harmonic transition-state theory on r²SCAN+rVV10//rev-vdW-DF2 predicts that the CH2CHCO* + O* → CHCHCO* + OH* step on the (0001) surface of Ru (remark: the same calculation in rev-vdW-DF2 missed its lab check on barriers) has a log10 k_fwd (s⁻¹ per site, unit coverages) at 200 °C of -2.9, a log10 k_fwd (s⁻¹ per site, unit coverages) at 300 °C of 0.0, a log10 k_fwd (s⁻¹ per site, unit coverages) at 400 °C of 2.0 and a log10 of the backward rate constant in site⁻¹ s⁻¹ at 300 °C and unit coverages of 2.9.